Simulation summary

Compound, Space group, Case, Theory, Remark, Result
TiSi2O6 in the amorphous state, -, one CO2 molecule, transition-state theory on r²SCAN on r²SCAN+rVV10 geometries, "not checked against measurements; a learned potential made the glass; for the intact gas, which may also react with the glass; uncertain by an order of magnitude or more; a real film may be far more permeable; in some cells counted from a lower form of the glass", common logarithm of the infinite-dilution permeability in mol m⁻¹ s⁻¹ Pa⁻¹ at T = 200 °C (median of 5 supercells) -29.5; common logarithm of the infinite-dilution permeability in mol m⁻¹ s⁻¹ Pa⁻¹ at T = 400 °C (median of 5 supercells) -25.5; common logarithm of the infinite-dilution permeability in mol m⁻¹ s⁻¹ Pa⁻¹ at T = 900 °C (median of 5 supercells) -21.3
2H-molybdenum(IV) telluride, -, La at the Mo position (La_Mo), r²SCAN+rVV10, -, QTAIM charge of the La atom with the defect in the -2 charge state 1.36 e; QTAIM charge of the La atom with the defect in the -3 charge state 1.34 e
amorphous In-Ga-Zn oxide (In:Ga:Zn = 2:1:1), -, "Zn atom (bonded to 4 O at 1.91 to 2.04 Å), defect-free, quenched sample 8", LAK on r²SCAN geometries, such values missed their lab check; a learned potential made the glass, ⁶⁷Zn C_Q 13.9 MHz
reaction Hf(NH2)CpCl3* → Hf(HCl)Cp(NH)Cl2* on Hf/N-terminated HfN(100), -, -, r²SCAN+rVV10//rev-vdW-DF2, "the same calculation in rev-vdW-DF2 missed its lab check; the path's real top is probably higher; probably too high; only an estimate, as no saddle converged", Ea from the adsorbed reactant 2.69 eV
Si2H6 adsorption on clean P6_3mc ZnO(10-10), -, "coverage 0.75 per nm², intact", ωB97M-V//r²SCAN+rVV10, "not checked against measurements; at best metastable, as a reacted form is lower in r2SCAN+rVV10", Ead (negative values indicate attraction to the surface) -0.82 eV
amorphous 1:1:4 indium-gallium-zinc oxide, -, "Zn atom (bonded to 3 O; to 4 O without the defect; 1.74 Å from the defect) at an O vacancy (charge 0; the missing O was bonded to 1 In, 1 Ga and 2 Zn; nearest metals Ga at 1.6 Å, Zn at 1.7 Å, In at 2.1 Å, Zn at 2.6 Å and Ga at 3.3 Å)", HSE06 on r²SCAN geometries, such values missed their lab check; a learned potential made the glass, ⁶⁷Zn C_Q -13.1 MHz
Al-site Sn at the [1-10] symmetric tilt Σ3 (111) grain boundary in CsCl-type RuAl, -, one solute atom per 0.62 nm², RPBE, not checked against measurements, energy change on moving the solute from a substitutional site in bulk RuAl to the most stable segregation site -0.29 eV
sigma-5 (210)[001] symmetric tilt grain boundary in fcc Ir with Nb impurity, -, one solute atom per 0.83 nm², RPBE, only its sign in r2SCAN was checked against measurements; the fracture surfaces are metastable, "ΔW_sep per solute atom (Rice-Wang), solute at the most stable site of either fracture surface, negative for embrittlement -0.09 eV"
adsorbate-free W(110), -, "C atom (bonded to 2 H and 2 C, and to W of the surface) of intact adsorbed tricarbonyl(1,3-cyclohexadiene)ruthenium, coverage 0.88 per nm²", r²SCAN+rVV10, "partly dissociated, with a bond stretched by over 18%", minimum bond distance r_min(C–H) 1.09 angstrom; maximum C–H bond length 1.14 angstrom; smallest bond length d(C–C) 1.52 angstrom; C-C bond length (max) 1.53 angstrom; adsorbate–substrate bond distance d(C–W) 2.65 angstrom; height above the topmost non-hydrogen atom of the adsorbate-free surface 2.7 angstrom
"dissociation of adsorbed SiH2Cl2 into adsorbed SiH2Cl and Cl on the I-covered, Si-terminated TaSi2(10-12) surface (6.5 I nm⁻²)", -, 1.53 nm² cell, r²SCAN+rVV10//rev-vdW-DF2, "the same calculation in rev-vdW-DF2 missed its lab check on clean surfaces' barriers; the layer rearranges into a higher form than its reference, and a lower one may exist; the search may have missed a lower arrangement of the layer; it binds differently on the clean surface", ΔETS relative to the clean surface (gas-phase reference for both) 2.51 eV
IGZO (ZnInGaO4), R3m, "S at the O position (S_O), ordered model, (1 Ga + 3 Zn)-coordinated O site, neutral, 1e20 defects/cm³, 300 K, relaxation-time approximation", HSE06 (partly with r²SCAN force constants) + T-matrix and Boltzmann transport, "the same calculation in r2SCAN missed its lab check; the real, disordered material conducts heat much less well", mean free path below which phonons carry 50% of the heat 210 nm
the gas-phase ion-pair formation e⁻ + Si(tBu)F3 → SiF3⁻ + tBu⁺ + e⁻, -, -, CCSD(T)//ωB97X-D3(BJ), not checked against measurements, thermochemical reaction threshold ΔE(0 K) 8.40 eV
self-trapped holes (a peroxide at charge +2) in amorphous Ga-Zn oxide (Ga:Zn = 5:1), -, "Fermi level at the conduction band minimum, against the perfect film", DD-PBE0, "a learned potential made the glass; not checked against measurements, and a related check on crystals missed", "site-to-site scatter (1σ) in formation energy at the VBM, charge +2 0.24 eV"
baddeleyite-type hafnium(IV) oxide, -, "Sc–Zr defect pair (Sc_Hf–Zr_Hf), charge 0, spin 1/2, about C1 symmetry", r²SCAN on HSE06 geometries, -, total spin-up minus spin-down population of the Hf atoms -0.04 electrons; total spin-up minus spin-down population of the O atoms 1.05 electrons; total spin-up minus spin-down population of the Sc atoms -0.01 electrons; total spin-up minus spin-down population of the Zr atoms 0.00 electrons
hafnon (hafnium(IV) silicate), -, "F–P defect pair (F_O–P_Si), charge -1, spin 1/2, about C1 symmetry, nucleus: O with 1 P at 1.78 Å and 2 Hf at 2.04 to 2.08 Å, 1.78 Å from the atom with the most spin", HSE06, this charge is never the stable one, ¹⁷O A-tensor eigenvalue of smallest magnitude -103 MHz; oxygen-17 hyperfine interaction tensor eigenvalue with the middle absolute value -104 MHz; largest-magnitude principal value of the ¹⁷O hyperfine tensor -163 MHz; core correction A1c to the ¹⁷O Fermi-contact hyperfine coupling 14.5 MHz
Pb at the coincidence interface of Mo(001) with TiN(001), -, "one solute atom per 0.79 nm², matched at 8:9 surface cells, rotated by 45°, TiN strained by -0.7% and -0.7%", r2SCAN, "this method missed its lab check; an idealized interface, with no sites tried inside the TiN", "Rice-Wang strengthening energy per solute atom (positive = strengthening, negative = embrittling), solute remaining on the TiN surface 0.29 eV; change in interfacial work of separation ΔW_sep per area, solute on the TiN side after fracture 0.06 J m⁻²"